Computed values

cadmium indium telluride (Cd₂In₂Te₅) [C2] was studied in r2SCAN+rVV10, where its enthalpy of formation equals -0.47 eV atom⁻¹.
Within r2SCAN+U, Al7TiMo8O24 [Pm] is found to have an enthalpy of formation of -2.55 eV atom⁻¹.
Ru₃Ge₄As₃ [Im-3m] was studied in r2SCAN meta-GGA, where its enthalpy of formation equals -0.24 eV atom⁻¹.
rubidium mercury fluoride (Rb₃Hg₂F₇) [Cmcm] was studied in r2SCAN+rVV10, where its enthalpy of formation equals -2.33 eV atom⁻¹.
Within r2SCAN meta-GGA, lutetium protactinium oxide (LuPaO₄) [P4/mmm] is found to have an enthalpy of formation of -3.98 eV atom⁻¹.
MgTe₂ (magnesium ditelluride) [Pbca] was studied in r2SCAN+rVV10, where its enthalpy of formation equals -0.69 eV atom⁻¹.
Within r2SCAN meta-GGA, PdIn3 [I-4] is found to have an enthalpy of formation of -0.31 eV atom⁻¹.
Within r2SCAN+rVV10, CaRuO4 [Pbcn] is found to have an enthalpy of formation of -1.85 eV atom⁻¹.
CsAlAs₂Se₄S [P1] was studied in r2SCAN meta-GGA, where its enthalpy of formation equals -0.70 eV atom⁻¹.
Experimentally, FeSe2 (phase not stated) has a formation enthalpy of -108.7 kJ/mol (298.15 K, derived from measured decomposition enthalpy at 857 K, decomposition calorimetry). FeSe2 [Pbca] was studied in r2SCAN+rVV10, where its enthalpy of formation equals -0.32 eV atom⁻¹.
Within GGA-PBEsol, CaCu₄Sn intermetallic [F-43m] is found to have an enthalpy of formation of -0.22 eV atom⁻¹.
Nb₉As₄S₈ [P-62m] was studied in B3LYP, where its enthalpy of formation equals -0.93 eV atom⁻¹.
actinium boride (AcB₆) [Pm-3m] was studied in r2SCAN meta-GGA, where its enthalpy of formation equals -0.61 eV atom⁻¹.
K₂Zr₅Pt₄Sn₃Bi₂Te₂ [I-4m2] was studied in r2SCAN+rVV10, where its enthalpy of formation equals -1.00 eV atom⁻¹.
Within r2SCAN+rVV10, NaSr₆Ni₈Ir₂Zn₃Si₂ [P-3m1] is found to have an enthalpy of formation of -0.27 eV atom⁻¹.
WSi₇Se₈S₇F [P1] was studied in r2SCAN+rVV10, where its enthalpy of formation equals -0.60 eV atom⁻¹.
Ba4Ir3O12 [R-3m] was studied in r2SCAN meta-GGA, where its enthalpy of formation equals -1.85 eV atom⁻¹.
molybdenum rhenium oxide (MoReO₆) [P4/mmm] was studied in r2SCAN meta-GGA, where its enthalpy of formation equals -1.88 eV atom⁻¹.
Within PBE0, strontium lanthanum uranium oxide (SrLa₂UO₇) [Cmcm] is found to have an enthalpy of formation of -3.48 eV atom⁻¹.
Within HSE06 hybrid DFT, Cu₂Si₂O₅ [P2/c] is found to have an enthalpy of formation of -2.08 eV atom⁻¹.
Within r2SCAN+rVV10, Ba₂SrLa₅Ir₂Ga₁₀ [R-3m] is found to have an enthalpy of formation of -0.69 eV atom⁻¹.
KC₃ON₄H [C2/c] (spin polarisation off) was studied in r2SCAN meta-GGA, where its enthalpy of formation equals -0.47 eV atom⁻¹.
Within r2SCAN meta-GGA, Ag₃Po [Pmmn] is found to have an enthalpy of formation of 0.07 eV atom⁻¹.
Within r2SCAN+rVV10, cesium hafnium zirconium nitride (CsHf₃ZrN₅) [Pm] is found to have an enthalpy of formation of -1.73 eV atom⁻¹.